Simulation summary

Formula; Space group; Case; Method; Mean outward NN displacement Δr around the defect [Å]; max. displacement of host atoms [Å]
Y2FeZnC; P4/mmm; neutral Y-on-Zn antisite, 30-atom cell; r²SCAN; 0.134; 0.141